DFT results

According to rev-vdW-DF2 with spin-orbit coupling, a stack of α-In2Se3 (fourfold side down), α-In2Se3 (fourfold side down) and α-In2Se3 (fourfold side up) (bottom to top) in AbBcA BaAcB AcBbA stacking (site letters run upward through the stack, cations lowercase and anions uppercase) (remark: not checked against measurements; rough, as the gap is nearly or fully closed) has a layer-projected weight of the conduction band minimum (CBM) on layer 2 from the bottom of 55 % and a layer-projected weight of the conduction band minimum (CBM) on layer 3 from the bottom of 30 %.
According to ωB97X-D3(BJ), gaseous Pt(OAc)2 (name: bis(acetato)platinum) has a zero point energy (ZPE) of 2.852 eV.